α-cristobalite SiO₂(101) at a single-silanol coverage of 4.9 groups/nm², etch step (*O)Si(OH)3 + H2O(g) → *OH + Si(OH)4(g) (H2O breaking the last Si-O back bond, with a neighbouring group of the surface as the proton's relay; once the site has reacted with 2 H2O), simulation cell of 1.63 nm² | r2SCAN+rVV10 (remark: charges from the smooth valence density) | net atomic charge of the reacting Si in the TS from Bader analysis 3.22 e